DFT results

Formula  Space group  Case  Theory  Remark  Result  experimental value
HfAs<sub>2</sub>O<sub>5</sub>  Pbcn  (101) face  r²SCAN  -  γ<sub>surf</sub> 0.45 J/m²  -
BiTe<sub>2</sub>  P-3m1  (10-10) face  rev-vdW-DF2  -  vacuum work function 4.62 eV  -
Zr<sub>4</sub>Mg  I4/m  -  r²SCAN  -  compression modulus 80 GPa  -
Al<sub>7</sub>Pd<sub>16</sub>Sc<sub>6</sub>  Fm-3m  -  r²SCAN  -  enthalpy of formation -0.93 eV per atom  -
CuAlO2  P41212  -  r²SCAN  -  theoretical density 4.33 g/cc; signed distance to the hull of all other phases (positive above) 188 meV per atom; cohesion energy 5.39 eV per atom  CuAlO2 (delafossite, R-3m): density 5.06 g/cm³
GaPtLu<sub>2</sub>  Fm-3m  neutral Ga vacancy (VGa), Ga-rich  r²SCAN  -  E<sub>form</sub> 0.89 eV  -
BiCaLi<sub>7</sub>  P3m1  (0001) face  r2SCAN+rVV10  -  γ<sub>surf</sub> 0.55 J/m²  -
GaMgAgY<sub>3</sub>K<sub>3</sub>Se<sub>3</sub>S<sub>6</sub>  P1  P-for-S substitution (PS)  the study of a defect (r2SCAN, against HSE06's band edges, with one trapped carrier's self-interaction removed)  -  mid-gap defect formation energy in the most favourable chemical-potential limit 1.57 eV  -
Lu2Si2O7  C2/m  -  r²SCAN  -  theoretical density 6.24 g/cc; signed distance to the hull of all other phases (positive above) -20 meV per atom; cohesion energy 6.93 eV per atom  density 6.23 g/cm³ (thortveitite type, monoclinic)
Ru3As2P  Pnma  -  PBEsol  -  calculated bandgap energy 0.00 eV  -
SnCd<sub>2</sub>SiP<sub>4</sub>  I-4  (110) face  r²SCAN  -  γ<sub>surf</sub> 0.75 J/m²  -
germanium monoarsenide  C2/c  (001) face  r²SCAN  -  γ<sub>surf</sub> 0.04 J/m²  -
Y2PdAu3  P4mm  -  LDA  -  compression modulus 128 GPa  -
germanous oxide  P2<sub>1</sub>2<sub>1</sub>2<sub>1</sub>  -  r²SCAN  -  enthalpy of formation -1.17 eV per atom  GeO (phase not stated): formation enthalpy -1.36 eV/atom (298 K)
Sr<sub>16</sub>Ge<sub>3</sub>As<sub>2</sub>Te<sub>7</sub>  P1  -  r2SCAN+rVV10  -  average volume per atom 33.3 Å³ per atom  -
W<sub>10</sub>Ta<sub>7</sub>NaSb<sub>2</sub>  P4/mmm  -  r²SCAN  -  average surface energy γ<sub>avg</sub> of the Wulff particle 0.79 J/m²; dominant facet family's share of the equilibrium crystal shape (ECS) area 78 %; flatness of the crystal's equilibrium form 6.95; particle elongation (Gibbs–Wulff construction) 1; Wadell sphericity of the Wulff polyhedron 0.52; nanoparticle formation energy (size 5 nm) 0.082 eV per atom  -
ZnLa<sub>4</sub>O<sub>4</sub>TeSe<sub>2</sub>  I-4m2  (001) face, terminated at a different atomic plane  r²SCAN  may be polar  γ<sub>surf</sub> 1.66 J/m²  -
Hf<sub>4</sub>AsN<sub>4</sub>Te  P6<sub>3</sub>/mmc  (0001) face  r²SCAN  -  vacuum work function 5.42 eV  -
Zr<sub>2</sub>ZnN<sub>2</sub>Se<sub>2</sub>  R3m  -  HSE06  -  calculated bandgap energy 1.24 eV  -
BaGe3SiO9  P3  -  HSE06  -  calculated minimum direct energy gap 5.39 eV; calculated E<sub>g</sub> (with SOC) 5.39 eV; theoretical density 4.82 g/cc; signed distance to the hull of all other phases (positive above) 9 meV per atom  -
MoWO<sub>6</sub>  R3m  -  HSE06  -  average volume per atom 14.0 Å³ per atom  -
RbBaSbO4  P212121  -  r²SCAN  -  magnetic moment 0.00 μB/atom  -
magnesium antimonate  P4<sub>2</sub>/mnm  (101) face  r²SCAN  -  γ<sub>surf</sub> 1.60 J/m²  -
Ba<sub>24</sub>NaN<sub>8</sub>F<sub>23</sub>  Cm  (001) face  r²SCAN  may be polar  γ<sub>surf</sub> 0.31 J/m²  -